First-principles data

Silver substituting for indium in hexagonal GdInO$_{3}$ (on 1 of 6 sublattice sites) was studied in HSE06 (remark: doubtful: it includes the strain energy of another functional's geometry), where its energy of substitution equals 5.0 eV. Titanium substituting for hafnium in hafnium tantalum niobium carbide (Hf$_{2}$Ta$_{3}$Nb$_{3}$C$_{8}$) (C2/m) (on 1 of 4 sublattice sites) was studied in HSE06, where its energy of substitution equals 0.0 eV. Within PET-OMat-S (machine-learned potential), lanthanum substituting for yttrium in Y$_{2}$Pt$_{3}$Cu intermetallic (P6$_{3}$/mmc) (on 1 of 12 sublattice sites) is found to have an energy of substitution of 0.3 eV. Within SevenNet-0 (machine-learned potential), sodium substituting for niobium (5-fold site) in γ-Nb$_{4}$N$_{3}$ (on 1 of 20 sublattice sites) is found to have an energy of substitution of 1.3 eV.